Calculated properties

1. MgO, aluminum dopant on a magnesium site next to a magnesium monovacancy, charge 0, spin 1/2, about Cs symmetry, nucleus: Mg with 6 O at 2.04 to 2.14 Å, 2.14 Å from the atom with the most spin, mean of 2 alike: hybrid DFT (HSE06) (remark: HSE06, which gave the structure, may spread the hole too far; its structure isn't quite that of the measured centre; the isotropic part lacks core polarization) magnesium-25 hyperfine interaction along the principal axis of weakest coupling 1.57 MHz, ²⁵Mg HFC principal component Aii (middle in magnitude) 2.23 MHz, largest-magnitude principal value of the ²⁵Mg hyperfine tensor 2.28 MHz
2. alpha-Al2O3 (R-3c), Mg on Al's site next to Zr on Al's site, charge -1, spin 1/2, about C1 symmetry, nucleus: Mg with 6 O at 1.92 to 2.13 Å, part of the defect, 2.83 Å from the atom with the most spin: hybrid DFT (HSE06) (remark: the isotropic part lacks core polarization) magnesium-25 hyperfine interaction along the principal axis of weakest coupling -0.25 MHz, ²⁵Mg HFC principal component Aii (middle in magnitude) 0.37 MHz, largest-magnitude principal value of the ²⁵Mg hyperfine tensor 0.41 MHz